DFT results

Pd2AgNa3Te4 (space group Pmn2_1) by r²SCAN+rVV10 -> formation energy per atom -0.62 eV atom⁻¹
VTiLiC14S4 (space group P1) by r²SCAN (remark: the magnetic order is undecided) -> largest local moment 1.36 μB, Js 0.00 T, magnitude of the spin polarization at the Fermi level 0.00 %, energy gain of the FM state over the most stable alternative spin configuration -1 meV per magnetic atom